[LDA] ZrMo2 (space group Fd-3m), on the lattice of ZrCo2: theoretical bandgap = 0.00 eV [measured: unstrained ZrMo2 (Laves, Fd-3m): band gap 0 eV (a metal, no gap)]